Calculated properties

amorphous InGaZnO4 of low density (5.53 g/cm³), Ga atom (bonded to 4 O at 1.84 to 1.85 Å), defect-free, quenched sample 3 | r²SCAN with semicore states (remark: such values missed their lab check; a learned potential made the glass) | ⁷¹Ga NMR quadrupolar coupling parameter C_Q: 13.6 MHz
amorphous In-Ga-O with In:Ga = 1:1, Ga atom (bonded to 4 O; 3.34 Å from the defect) at interstitial H (charge +1; as a hydroxyl; nearest metals In at 2.6 Å, In at 2.7 Å, Ga at 2.8 Å, In at 2.8 Å and Ga at 2.9 Å) | HSE06 on r²SCAN geometries (remark: such values missed their lab check; a learned potential made the glass) | ⁷¹Ga NMR quadrupolar coupling parameter C_Q: -10.6 MHz
a-InGaZnO (In:Ga:Zn = 1:2:1), Ga atom (bonded to 4 O and 1 H; to 5 O without the defect; 2.06 Å from the defect) at interstitial H (charge -1; as H on metal; nearest metals Zn at 1.5 Å, Ga at 2.1 Å, In at 3.3 Å, Zn at 3.4 Å and Ga at 3.5 Å) | HSE06 on r²SCAN geometries (remark: such values missed their lab check; a learned potential made the glass; usually not the lowest form at this charge; includes a lasting rearrangement of the glass) | ⁷¹Ga NMR quadrupolar coupling parameter C_Q: -11.3 MHz
a-InGaZnO (In:Ga:Zn = 5:1:3), Ga atom (bonded to 4 O; 3.22 Å from the defect) at interstitial H (charge -1; as a hydroxyl; nearest metals Ga at 2.4 Å, Ga at 2.6 Å, Zn at 2.6 Å, In at 2.7 Å and In at 2.8 Å) | r2SCAN (remark: such values missed their lab check; a learned potential made the glass; it may ionize in a larger cell; metals trap two of the electrons, and in HSE06 such forms are almost never as stable as charge +1; includes a lasting rearrangement of the glass; the sign means little, as η is near 1) | ⁷¹Ga NMR quadrupolar coupling parameter C_Q: -13.7 MHz | EFG asymmetry parameter η: 0.98
a-InGaZnO (In:Ga:Zn = 1:3:2), Ga atom (with a share of the trapped electrons; neighbours O at 1.87, 1.88 and 1.90 Å; nearest metal Ga at 2.57 Å; 1.66 Å from the defect) at an O vacancy (charge 0; the missing O was bonded to 3 Ga; nearest metals Ga at 1.4 Å, Ga at 1.7 Å, Ga at 1.9 Å, Zn at 3.5 Å and Zn at 3.5 Å) | LAK on r²SCAN geometries (remark: such values missed their lab check; a learned potential made the glass) | ⁷¹Ga NMR quadrupolar coupling parameter C_Q: -14.1 MHz | EFG asymmetry parameter η: 0.67
a-InGaZnO (In:Ga:Zn = 2:1:2), Ga atom (bonded to 4 O; 3.69 Å from the defect) at an O vacancy holding one H (charge -1; as H on metal; the missing O was bonded to 1 In, 1 Ga and 2 Zn; nearest metals Ga at 1.5 Å, In at 1.9 Å, Zn at 2.2 Å, In at 3.0 Å and In at 3.6 Å) | HSE06 on r²SCAN geometries (remark: such values missed their lab check; a learned potential made the glass; metals trap two of the electrons, and in HSE06 such forms are almost never as stable as charge +1) | ⁷¹Ga NMR quadrupolar coupling parameter C_Q: 12.8 MHz
amorphous In-Ga-O with In:Ga = 1:5, Ga atom (bonded to 5 O; 2.39 Å from the defect) at an O vacancy holding two H (charge +2; as one H on metal and a hydroxyl; the missing O was bonded to 1 In and 3 Ga; nearest metals Ga at 1.9 Å, Ga at 2.2 Å, Ga at 2.3 Å, In at 2.5 Å and Ga at 3.6 Å) | HSE06 on r²SCAN geometries (remark: such values missed their lab check; a learned potential made the glass) | ⁷¹Ga NMR quadrupolar coupling parameter C_Q: -30.7 MHz
a-InGaZnO (In:Ga:Zn = 3:1:2), Ga atom (bonded to 4 O; 3.95 Å from the defect) at interstitial H (charge -1; as H on metal; nearest metals In at 1.7 Å, Ga at 2.9 Å, In at 3.0 Å, In at 3.4 Å and In at 3.4 Å) | HSE06 on r²SCAN geometries (remark: such values missed their lab check; a learned potential made the glass; usually not the lowest form at this charge) | ⁷¹Ga NMR quadrupolar coupling parameter C_Q: -19.3 MHz